First-principles data

Tl2MgSiSe4 (No. 121) | SCAN+rVV10 | electron effective mass m* 0.30 m0
GeSi9 (No. 44) | MS-B86bl | electron effective mass m* 0.28 m0
Ca2Ba2P2O (No. 139) | WC | electron effective mass m* 0.17 m0
rubidium sodium selenide (RbNaSe) (No. 129) | AM05 | electron effective mass m* 0.24 m0